First-principles data

| Formula | Symmetry | Case | Method | Calculated band gap [eV] |
|---|---|---|---|---|
| ordered Sc0.5In0.5N | P4/mmm | at a pressure of 6 GPa | DFT-HSE06 | 1.56 |